First-principles data

Compound, Symmetry, System, Functional, Remark, Result
MgO, Fm-3m, "Cd on Mg's site, net spin 1 μB at charge +1 and 0 μB at charge 0", DD-r2SCAN + one-dimensional multiphonon theory with HSE06 coupling, "from an extrapolated curve; such values missed their lab check badly, and real capture can be far faster", direct multiphonon capture cross-section at 300 K (hole capture at charge 0) 4.9e-17 cm²
alpha-Al₂O₃, "R3̄c, no. 167", "La-on-Al substitution, total magnetic moment 2 μB for q = +2 and 1 μB for q = +1", r2SCAN + one-dimensional multiphonon theory with HSE06 coupling, "the carrier changes its orbital on the way; one charge would lose its carrier to a band; such values missed their lab check badly, and real capture can be far faster", direct multiphonon capture cross-section at 300 K (hole capture at charge +1) 9.3e-21 cm²
GaN, -, "Zn-on-Ga substitution complexed with a N-site vacancy, total magnetic moment 0 μB for q = +2 and 1 μB for q = +1", HSE06 + one-dimensional multiphonon theory, "one charge is never the lowest (negative U); such values missed their lab check badly, and real capture can be far faster", direct multiphonon capture cross-section at 300 K (hole capture at charge +1) 5.3e-18 cm²; direct multiphonon capture cross-section at 150 K (hole capture at charge +1) 1.3e-18 cm²; direct multiphonon capture cross-section at 450 K (hole capture at charge +1) 9.4e-18 cm²; direct multiphonon capture coefficient at 300 K (hole capture at charge +1) 5.4e-11 cm³/s; activation energy of the capture cross-section near 300 K (hole capture at charge +1) 0.04 eV
HfZrO₄, "Pc, no. 7", "Cr-on-Hf substitution, total magnetic moment 1 μB for q = +1 and 2 μB for q = 0", DD-r2SCAN + one-dimensional multiphonon theory with HSE06 coupling, "the host also self-traps holes; from an extrapolated curve; such values missed their lab check badly, and real capture can be far faster", direct multiphonon capture cross-section at 300 K (hole capture at charge 0) 7.9e-16 cm²
hexagonal La2O3, P-3m1, "Sc on La's site, net spin 1 μB at charge +1 and 0 μB at charge 0", HSE06 + one-dimensional multiphonon theory, "the host also self-traps holes; from an extrapolated curve; such values missed their lab check badly, and real capture can be far faster", direct multiphonon capture cross-section at 300 K (hole capture at charge 0) 1.6e-15 cm²; direct multiphonon capture cross-section at 150 K (hole capture at charge 0) 1.7e-15 cm²; direct multiphonon capture cross-section at 450 K (hole capture at charge 0) 1.6e-15 cm²; direct multiphonon capture coefficient at 300 K (hole capture at charge 0) 1.3e-08 cm³/s; activation energy of the capture cross-section near 300 K (hole capture at charge 0) 0.00 eV
ZnO, -, "Bi-on-Zn substitution, total magnetic moment 1 μB for q = +2 and 0 μB for q = +1", HISS + one-dimensional multiphonon theory with HSE06 coupling, "other routes probably dominate; depends on where the coupling is taken; such values missed their lab check badly, and real capture can be far faster", direct multiphonon capture cross-section at 300 K (hole capture at charge +1) 7.3e-20 cm²
hexagonal BN, -, "B-site vacancy, spin-polarized, total moment 1 μB at charge state -2 and 0 μB at charge state -3, not the lowest-energy structure but a metastable one at charge state -3", DD-r2SCAN + one-dimensional multiphonon theory with HSE06 coupling, "an unsure charge correction; the repulsion is overstated; such values missed their lab check badly, and real capture can be far faster", direct multiphonon capture cross-section at 300 K (electron capture at charge -2) 2.1e-24 cm²
argutite (GeO₂), -, "Cu-on-Ge substitution, total magnetic moment 2 μB for q = -1 and 1 μB for q = -2", r2SCAN + one-dimensional multiphonon theory with HSE06 coupling, "other routes probably dominate; such values missed their lab check badly, and real capture can be far faster", direct multiphonon capture cross-section at 300 K (hole capture at charge -2) 9.3e-24 cm²
low quartz (SiO₂), -, "interstitial B atom, spin-polarized, total moment 1 μB at charge state +2 and 0 μB at charge state +1, not the lowest-energy structure but a metastable one at charge state +1", HSE06 + one-dimensional multiphonon theory, "one charge is never the lowest (negative U); one vibration describes it poorly; other routes probably dominate; depends on where the coupling is taken; such values missed their lab check badly, and real capture can be far faster", direct multiphonon capture cross-section at 300 K (electron capture at charge +2) 8.6e-18 cm²; direct multiphonon capture cross-section at 150 K (electron capture at charge +2) 1.1e-17 cm²; direct multiphonon capture cross-section at 450 K (electron capture at charge +2) 1.2e-17 cm²; direct multiphonon capture coefficient at 300 K (electron capture at charge +2) 1.4e-10 cm³/s; activation energy of the capture cross-section near 300 K (electron capture at charge +2) 0.01 eV
4H-SiC, -, "Ge-on-Si substitution complexed with a C-site vacancy, Si_h–C_k site pair, total magnetization 1 μ_B (q = +1) and 0 μ_B (q = 0)", HSE06 + one-dimensional multiphonon theory, "such values missed their lab check badly, and real capture can be far faster", direct multiphonon capture cross-section at 300 K (hole capture at charge 0) 1.7e-18 cm²; direct multiphonon capture cross-section at 150 K (hole capture at charge 0) 7.1e-19 cm²; direct multiphonon capture cross-section at 450 K (hole capture at charge 0) 4.8e-18 cm²; direct multiphonon capture coefficient at 300 K (hole capture at charge 0) 1.6e-11 cm³/s; activation energy of the capture cross-section near 300 K (hole capture at charge 0) 0.05 eV
CdTe, -, "Cd-site vacancy, total magnetic moment 1 μB for q = -1 and 0 μB for q = -2", HISS + one-dimensional multiphonon theory with HSE06 coupling, "one charge is never the lowest (negative U); from an extrapolated curve; near or past the s-wave limit, so it only shows fast capture; such values missed their lab check badly, and real capture can be far faster", direct multiphonon capture cross-section at 300 K (hole capture at charge -2) 3.9e-14 cm²
InGaZnO4, P2/m, "Mg on Zn's site next to N on O's site, with its cations ordered, on the O site with 2 Ga + 2 Zn neighbours at a mean 2.03 Å, net spin 1 μB at charge 0 and 0 μB at charge -1", DD-r2SCAN + one-dimensional multiphonon theory with HSE06 coupling, "the pair isn't bound at some charges; from an extrapolated curve; other routes probably dominate; depends on where the coupling is taken; such values missed their lab check badly, and real capture can be far faster", direct multiphonon capture cross-section at 300 K (hole capture at charge -1) 5.3e-19 cm²